Simulation summary

TaTi₂Ru in P4/mmm / DFT-PBEsol / product of resistivity and electron mean free path, averaged over directions: 8.083 10⁻¹⁶ Ω m² / (ρλ)_ab: 6.408 10⁻¹⁶ Ω m² / ρ0 × λ (∥ c): 16.94 10⁻¹⁶ Ω m² / Poisson's ratio (Hill): 0.312 / longitudinal wave speed cL in a polycrystal: 5.401 km/s / transverse wave speed cT in a polycrystalline solid: 2.825 km/s
PtAuAgZn in P4mm / DFT-PBEsol / product of resistivity and electron mean free path, averaged over directions: 10.29 10⁻¹⁶ Ω m² / (ρλ)_ab: 10.06 10⁻¹⁶ Ω m² / ρ0 × λ (∥ c): 10.79 10⁻¹⁶ Ω m² / Poisson's ratio (Hill): 0.372 / longitudinal wave speed cL in a polycrystal: 3.861 km/s / transverse wave speed cT in a polycrystalline solid: 1.744 km/s
HfMoGe₂ in R3̄m / DFT-PBEsol / product of resistivity and electron mean free path, averaged over directions: 18.64 10⁻¹⁶ Ω m² / (ρλ)_ab: 15.55 10⁻¹⁶ Ω m² / ρ0 × λ (∥ c): 30.99 10⁻¹⁶ Ω m² / Poisson's ratio (Hill): 0.352 / longitudinal wave speed cL in a polycrystal: 4.663 km/s / transverse wave speed cT in a polycrystalline solid: 2.229 km/s
HfPtZnCu in I4̄m2 / DFT-PBEsol / product of resistivity and electron mean free path, averaged over directions: 13.76 10⁻¹⁶ Ω m² / (ρλ)_ab: 10.53 10⁻¹⁶ Ω m² / ρ0 × λ (∥ c): 35.49 10⁻¹⁶ Ω m² / Poisson's ratio (Hill): 0.438
ZrMoRu in I4mm / DFT-PBEsol / product of resistivity and electron mean free path, averaged over directions: 11.23 10⁻¹⁶ Ω m² / (ρλ)_ab: 9.644 10⁻¹⁶ Ω m² / ρ0 × λ (∥ c): 16.74 10⁻¹⁶ Ω m² / Poisson's ratio (Hill): 0.366 / longitudinal wave speed cL in a polycrystal: 5.512 km/s / transverse wave speed cT in a polycrystalline solid: 2.537 km/s
BaIrNiAu in R3m / DFT-PBEsol / product of resistivity and electron mean free path, averaged over directions: 19.82 10⁻¹⁶ Ω m² / (ρλ)_ab: 14.09 10⁻¹⁶ Ω m² / ρ0 × λ (∥ c): 106.4 10⁻¹⁶ Ω m² / Poisson's ratio (Hill): 0.347
nisbite (nickel diantimonide) / DFT-PBEsol (remark: doubtful: two programs disagree under PBEsol) / product of resistivity and electron mean free path, averaged over directions: 13.29 10⁻¹⁶ Ω m²
Sc₂InS in R3̄m / DFT-PBEsol / product of resistivity and electron mean free path, averaged over directions: 17.38 10⁻¹⁶ Ω m² / (ρλ)_ab: 15.27 10⁻¹⁶ Ω m² / ρ0 × λ (∥ c): 24.03 10⁻¹⁶ Ω m² / Poisson's ratio (Hill): 0.265 / longitudinal wave speed cL in a polycrystal: 5.426 km/s / transverse wave speed cT in a polycrystalline solid: 3.066 km/s
CaZn₂Si in R3̄m / DFT-PBEsol / product of resistivity and electron mean free path, averaged over directions: 12.11 10⁻¹⁶ Ω m² / (ρλ)_ab: 11.17 10⁻¹⁶ Ω m² / ρ0 × λ (∥ c): 14.56 10⁻¹⁶ Ω m² / Poisson's ratio (Hill): 0.288 / longitudinal wave speed cL in a polycrystal: 4.648 km/s / transverse wave speed cT in a polycrystalline solid: 2.534 km/s
MgNbGa₂ in P4/mmm / DFT-PBEsol / product of resistivity and electron mean free path, averaged over directions: 10.53 10⁻¹⁶ Ω m² / (ρλ)_ab: 11.41 10⁻¹⁶ Ω m² / ρ0 × λ (∥ c): 9.125 10⁻¹⁶ Ω m² / Poisson's ratio (Hill): 0.281 / longitudinal wave speed cL in a polycrystal: 5.284 km/s / transverse wave speed cT in a polycrystalline solid: 2.915 km/s
TaZnGaMg in I4̄m2 / DFT-PBEsol / product of resistivity and electron mean free path, averaged over directions: 10.85 10⁻¹⁶ Ω m² / (ρλ)_ab: 13.56 10⁻¹⁶ Ω m² / ρ0 × λ (∥ c): 7.750 10⁻¹⁶ Ω m² / Poisson's ratio (Hill): 0.292 / longitudinal wave speed cL in a polycrystal: 4.571 km/s / transverse wave speed cT in a polycrystalline solid: 2.476 km/s
TaRh₂Zn in I4/mmm / DFT-PBEsol / product of resistivity and electron mean free path, averaged over directions: 13.39 10⁻¹⁶ Ω m² / (ρλ)_ab: 42.00 10⁻¹⁶ Ω m² / ρ0 × λ (∥ c): 5.671 10⁻¹⁶ Ω m² / Poisson's ratio (Hill): 0.334 / longitudinal wave speed cL in a polycrystal: 5.262 km/s / transverse wave speed cT in a polycrystalline solid: 2.628 km/s